{"formula": "substitutional carbon on the silicon site in the vicinity of the polar-face 4H-SiC/SiO2 interface", "case": "SiO2 on carbon-face (000-1) 4H-SiC, site in the SiC 1.4 Å away from interface 2, with 4 nearest-neighbour C", "xc": "TASK", "remark": "one site in one model; includes a wider rearrangement of the stack; the same calculation in HSE06 missed its lab check", "trap energy E_T − E_V for the +2/0 transition, with E_V of 4H-SiC [eV]": 0.27}